First-principles data

Ge5SSe3Te (space group R3m) / PET-OMAD-S (machine-learned potential) / cell volume per atom: 22.3 Å³/atom
Cd$_4$ZnGa (space group P4/mmm, No. 123) / PBEsol (remark: doubtful: two programs disagree under PBEsol) / cell volume per atom: 19.5 Å³/atom
HfNCl (space group R-3m) / r²SCAN / cell volume per atom: 17.6 Å³/atom
SnPb$_4$SeTe$_4$ (space group C2/m, No. 12), under uniaxial strain of -1% in the [001] direction / MACE-MPA-0 (machine-learned potential) / cell volume per atom: 33.7 Å³/atom
Sc2GaN3 (space group I4/mmm), -1% biaxial strain in the (001) plane / PET-OMAD-S (machine-learned potential) / cell volume per atom: 10.5 Å³/atom
TaCoAl$_5$ (space group P4/mmm, No. 123) / HSE06 / cell volume per atom: 15.1 Å³/atom
Sc$_3$CuO$_6$ (space group P$\bar{1}$, No. 2), +3% biaxial strain parallel to (010) / LDA / cell volume per atom: 10.8 Å³/atom
ZrV2B2 (space group I4/mmm) / r²SCAN / cell volume per atom: 11.6 Å³/atom
ThSe$_2$Cl$_2$ (space group C2/m, No. 12), -3% biaxial strain parallel to (001) / rVV10 / cell volume per atom: 28.6 Å³/atom
Sn2GeSi (space group Pmm2), at 1 GPa / PET-OMat-S (machine-learned potential) / cell volume per atom: 28.3 Å³/atom
TaV$_2$MoP$_4$ (space group Pmm2, No. 25) / PBEsol / cell volume per atom: 13.9 Å³/atom
In$_3$GaP$_3$Sb (space group Pm, No. 6) / PET-MAD-S 1.6 (machine-learned potential) / cell volume per atom: 26.4 Å³/atom